Calculations on F on O's site next to Ge on Zr's site in monoclinic ZrO2 (P21/c) (charge 0, spin 1/2, on the O site with 3 Zr at a mean 2.09 Å, about C1 symmetry, nucleus: F with 2 Zr at 2.10 to 2.22 Å, part of the defect, 2.48 Å from the atom with the most spin) with DD-PBE0 on HSE06 geometries (remark: this charge is never the stable one) yield an isotropic ¹⁹F hyperfine coupling constant of 291 MHz, a ¹⁹F dipolar hyperfine coupling T (A∥ = A_iso + 2T) of 41.8 MHz and a ∫(ρ↑ − ρ↓) dV over the atom's Voronoi cell of 0.041 electrons.

With PBEsol on HSE06 geometries, we obtain for a defect pair of a fluorine dopant on an oxygen site and a fluorine dopant on an oxygen site in sinoite (Si2N2O) (charge -1, spin 1/2, about Cs symmetry, nucleus: F with 2 Si at 1.91 to 1.92 Å, part of the defect, 1.91 Å from the atom with the most spin) (remark: this charge is never the stable one; in a test radical the isotropic part was over 25% off the all-electron value) an isotropic ¹⁹F hyperfine coupling constant of 394 MHz and a ¹⁹F dipolar hyperfine coupling T (A∥ = A_iso + 2T) of 136 MHz.

With r2SCAN on HSE06 geometries, we obtain for Si on C's site next to interstitial F in 4H-SiC (P63mc) (4H polytype, charge 0, spin 1/2, on the hexagonal site of C, about Cs symmetry, nucleus: F with 4 Si at 1.90 to 2.07 Å, part of the defect, 1.9 Å from the atom with the most spin) (remark: this charge is never the stable one; in a test radical the isotropic part was over 25% off the all-electron value) an isotropic ¹⁹F hyperfine coupling constant of 363 MHz and a ¹⁹F dipolar hyperfine coupling T (A∥ = A_iso + 2T) of 142 MHz.

With PBEsol on HSE06 geometries, we obtain for F on O's site next to Y on Hf's site in monoclinic HfO2 (P21/c) (charge -1, spin 1/2, on the O site with 3 Hf at a mean 2.08 Å, about C1 symmetry, nucleus: F with 2 Hf at 2.16 to 2.22 Å, 1 Y at 2.24 Å and 1 O at 2.47 Å, part of the defect, 2.16 Å from the atom with the most spin) (remark: in a test radical the isotropic part was over 25% off the all-electron value) an isotropic ¹⁹F hyperfine coupling constant of 9.60 MHz and a ¹⁹F dipolar hyperfine coupling T (A∥ = A_iso + 2T) of 5.68 MHz.